compound & case & functional & remark & result \\
\hline
aqueous cleavage of the Si-O bond of Si(CH(CH3)2)(OH)2-OSiH3 (a cluster model of a low-k film or a silane's monolayer) by water (helped by H3PO4) & associative pathway, 3 additional explicit waters, etchant concentration 1 mol/L & ωB97M-V/SMD//B3LYP-D4 & this method missed its lab check & Δ‡G at 25 °C (greatest increase from the reactants or any preceding local minimum) 100.3 kJ mol⁻¹; common logarithm of the transition-state theory (TST) rate per bond per second in 1 molar etchant at 25 °C -4.8; log10 of the bimolecular Eyring rate constant per bond (L mol⁻¹ s⁻¹, 25 °C, dilute limit) -4.8 \\
the aqueous oxidation of the In-P bond of In(OH)2(H2O)-PH2 (a cluster model of InP) by H2O2 & 3 further explicit waters, etchant at 1 mol/L, multistep oxidation & ωB97M-V/C-PCM//B3LYP-D4 & this method missed its lab check; probably too high, as this functional overestimates saddles with a long O-O bond; the metal has fewer neighbors than in many solids, so may react far more easily than its film; the metal may hold too few waters; ωB97M-V's barriers on metals are below measured ones & Δ‡G at 25 °C (greatest increase from the reactants or any preceding local minimum) 135.1 kJ mol⁻¹; common logarithm of the transition-state theory (TST) rate per bond per second in 1 molar etchant at 25 °C -10.9 \\
breaking of the Si-O bond in a cluster model of SiO₂, Si(OH)F₂-OSiH₃, on reaction with NH₃ in the aqueous phase & associative pathway, 3 additional explicit waters, etchant concentration 1 mol/L & r²SCAN-D4/SMD//B3LYP-D4 & this method missed its lab check & Gibbs free energy barrier at 25 °C (largest rise from the reactants or any preceding minimum, including off-path minima) 69.4 kJ mol⁻¹; common logarithm of the transition-state theory (TST) rate per bond per second in 1 molar etchant at 25 °C 0.6 \\
Si–O bond cleavage in the silicon oxynitride cluster model Si(OSiH₃)₂(NH₂)-OSiH₃ by OH⁻ in aqueous solution & associative pathway, 3 additional explicit waters, etchant concentration 1 mol/L & LC-ωPBE-D3(BJ)/SMD//B3LYP-D4 & this method missed its lab check & Δ‡G at 25 °C (greatest increase from the reactants or any preceding local minimum) 53.9 kJ mol⁻¹; common logarithm of the transition-state theory (TST) rate per bond per second in 1 molar etchant at 25 °C 3.4 \\